formula, symmetry, case, method, calculated band-gap energy [eV], expt.
Ti₄Cu₅Ag, "Cmmm, No. 65", -, HSE06, 0.00, -
Zr₂TaMoC₄, "P2/m, No. 10", -, r²SCAN, 0.00, -
LaZn₃Si, "Fmm2, No. 42", -, WC, 0.00, -
MgLaAgIn, F-43m, "(110) surface, 7.7 Å film", HSE03+SOC, 0.00, -
(001)-oriented La₃FeC₃ surface, "Cmcm, No. 63", 5.4 Å film, HSE12s, 0.00, -
PbSnS2, C2/m, "(010) surface, 4.1 Å film", HISS+SOC, 2.09, bulk PbSnS2 (Pnma): optical gap = 1.05 eV
La₃LuCr₄C₂Si₄, "Amm2, No. 38", -, HSE06, 0.00, -
Ni₂Zn₂Ge, -, "film with its surfaces parallel to the (101̄0) planes, about 14 Å thick (on the ordered crystal's own axes), with Pt for the outermost Ni", HSE06, 0.00, -